First-principles data

compound	theory	remark	result
a-Si-Al-O-N (cation ratio Si:Al = 95:5, N/(N+O) = 0.06)	a learned potential	-	density 2.301 g cm⁻³; number density n 69.14 atoms/nm³; average cation CN 3.995
a-InWHfOx (In:W:Hf = 85:8:7)	r²SCAN+rVV10	a learned potential made the glass	density 7.108 g cm⁻³; Young's modulus E 93.0 GPa; mean coordination of the cations 5.74; average bond distance 2.137 Å; formation energy -1.99 eV atom⁻¹
amorphous In93Si7 oxide	r²SCAN+rVV10	a learned potential made the glass	density 6.576 g cm⁻³; Young's modulus E 109 GPa; mean coordination of the cations 5.52; average bond distance 2.132 Å; formation energy -1.88 eV atom⁻¹
amorphous zinc indium tin oxide (Zn0.39In0.37Sn0.24O1.425)	r²SCAN with HSE06's shift	a learned potential made the glass	real part of the refractive index at 633 nm 2.115
a-Si0.4Al0.36Ta0.24Ox	r2SCAN meta-GGA	a learned potential made the glass	formation energy -2.972 eV atom⁻¹
a-Ge–Sb–Se (8 at.% Ge, 35 at.% Sb and 57 at.% Se)	r²SCAN+rVV10	a learned potential made the glass	density 5.105 g cm⁻³; Young's modulus E 20.4 GPa; average coordination number Z 2.58; average bond distance 2.602 Å; formation energy -0.169 eV atom⁻¹
amorphous Ta78Hf13Zr9 oxide	r2SCAN meta-GGA	a learned potential made the glass	static dielectric constant 20.1
a-Si0.71Y0.29Ox	r2SCAN meta-GGA	a learned potential made the glass	static dielectric constant 7.39
a-InSiOx (In:Si = 85:15)	r2SCAN meta-GGA	a learned potential made the glass	static dielectric constant 13.7
a-Zr0.59Ta0.41Ox	r²SCAN with HSE06's shift	a learned potential made the glass	computed band gap energy by the Tauc method 4.84 eV; real part of the refractive index at 633 nm 2.170
a-As–Sb–Se (28 at.% As, 36 at.% Sb and 36 at.% Se)	r²SCAN+rVV10	a learned potential made the glass	density 5.313 g cm⁻³; Young's modulus E 24.0 GPa; average coordination number Z 2.74; average bond distance 2.634 Å; formation energy -0.0427 eV atom⁻¹
amorphous Si70B15Y15 oxide	r²SCAN+rVV10	a learned potential made the glass	density 2.691 g cm⁻³; Young's modulus E 62.1 GPa; mean coordination of the cations 4.14; average bond distance 1.738 Å; formation energy -3.03 eV atom⁻¹
amorphous W73Ni27	r2SCAN meta-GGA	a learned potential made the glass	density 16.90 g cm⁻³; average coordination number Z 12.6; average bond distance 2.772 Å; formation energy 0.295 eV atom⁻¹
a-Ge–Se–S (36 at.% Ge, 57 at.% Se and 7 at.% S)	r²SCAN with HSE06's shift	a learned potential made the glass	real part of the refractive index at 1550 nm 2.506
a-Al0.64Ca0.36Ox	r²SCAN+rVV10	a learned potential made the glass	density 2.936 g cm⁻³; Young's modulus E 97.6 GPa; mean coordination of the cations 4.85; average bond distance 2.052 Å; formation energy -3.28 eV atom⁻¹
a-Si-La-O-N (cation ratio Si:La = 61:39, N/(N+O) = 0.2)	r²SCAN+rVV10	a learned potential made the glass	density 4.365 g cm⁻³; Young's modulus E 84.1 GPa; mean coordination of the cations 5.28; average bond distance 2.137 Å; formation energy -2.92 eV atom⁻¹
amorphous In83Si17 oxide	r²SCAN+rVV10	a learned potential made the glass	density 6.186 g cm⁻³; Young's modulus E 99.1 GPa; mean coordination of the cations 5.35; average bond distance 2.095 Å; formation energy -2.00 eV atom⁻¹
amorphous hafnium tellurium oxide (Te/(Hf+Te) = 0.09)	r²SCAN+rVV10	a learned potential made the glass	density 8.950 g cm⁻³; Young's modulus E 129 GPa; mean coordination of the cations 6.20; average bond distance 2.103 Å; formation energy -3.48 eV atom⁻¹
a-Ge–As–Se (20 at.% Ge, 8 at.% As and 72 at.% Se)	r2SCAN meta-GGA	a learned potential made the glass	static dielectric constant 8.48
amorphous Hf57Al23Zr13La7 oxynitride with 40% N	r2SCAN meta-GGA	a learned potential made the glass	static dielectric constant 21.3
amorphous tin silicon oxide (Si/(Sn+Si) = 0.29)	r²SCAN+rVV10	a learned potential made the glass	density 5.213 g cm⁻³; Young's modulus E 95.8 GPa; mean coordination of the cations 5.19; average bond distance 1.960 Å; formation energy -2.04 eV atom⁻¹
a-Ge–Te–S (40 at.% Ge, 43 at.% Te and 17 at.% S)	r2SCAN meta-GGA	a learned potential made the glass	static dielectric constant 21.5
a-Ge–Te–Se (32 at.% Ge, 36 at.% Te and 32 at.% Se)	r²SCAN with HSE06's shift	a learned potential made the glass; this method failed a lab check: Tauc gap, between like materials	computed band gap energy by the Tauc method 0.880 eV
a-Ge–As–Te (27 at.% Ge, 5 at.% As and 68 at.% Te)	r²SCAN with HSE06's shift	a learned potential made the glass; this method failed a lab check: Tauc gap, between like materials	computed band gap energy by the Tauc method 0.571 eV
a-Ta0.67Bi0.17Si0.16Ox	r²SCAN+rVV10	a learned potential made the glass	density 7.009 g cm⁻³; Young's modulus E 83.1 GPa; mean coordination of the cations 5.32; average bond distance 1.972 Å; formation energy -2.81 eV atom⁻¹
amorphous Al43Zr38Hf19 oxide	r²SCAN with HSE06's shift	a learned potential made the glass	computed band gap energy by the Tauc method 5.38 eV; real part of the refractive index at 633 nm 2.004
Fe–Cr–B amorphous alloy (59 at.% Fe, 9 at.% Cr and 32 at.% B)	r2SCAN meta-GGA	a learned potential made the glass	density 7.010 g cm⁻³; average coordination number Z 11.9; average bond distance 2.407 Å; formation energy 0.000622 eV atom⁻¹
a-Si0.59Li0.3B0.11Ox	r²SCAN with HSE06's shift	a learned potential made the glass	computed band gap energy by the Tauc method 7.16 eV; real part of the refractive index at 633 nm 1.525
a-Zn0.7Sn0.21Hf0.09Ox	r²SCAN with HSE06's shift	a learned potential made the glass	real part of the refractive index at 633 nm 2.051
a-Hf0.63Zn0.37Ox	r2SCAN meta-GGA	a learned potential made the glass	static dielectric constant 17.4
a-Ge–As–Te–Se (18 at.% Ge, 27 at.% As, 28.6 at.% Te and 26.4 at.% Se)	r²SCAN+D3	a learned potential made the glass	computed E_gap (excl. tail states) 1.28 eV
amorphous Ta77Zr18Bi5 oxide	r²SCAN+rVV10	a learned potential made the glass	density 7.496 g cm⁻³; Young's modulus E 104 GPa; mean coordination of the cations 5.92; average bond distance 2.022 Å; formation energy -3.07 eV atom⁻¹